Simulation summary

According to PET-OMat-S (machine-learned potential), tetragonal VAgAl2 [P4/mmm, tetragonal] (remark: without LO-TO splitting) has a top optical phonon of 346 cm-1. At the rVV10 level, monoclinic PtS2Cl2 [C2/m, monoclinic] (remark: without LO-TO splitting) shows a top optical phonon of 415 cm-1.